With PBEsol+D3(BJ), we obtain for NaLiHgSiSe$_4$ (space group I$\bar{4}$, #82) an energy of mixing from Li2HgSiSe4 and Na2HgSiSe4 in the I-42m structure of 11.69 meV/atom.